Calculations on CuLuO2 (R-3m, no. 166) with PBEsol, at the ground state's structure yield an estimated energy separation from the Ce³⁺ 5d state to the conduction band minimum of 0.30 eV.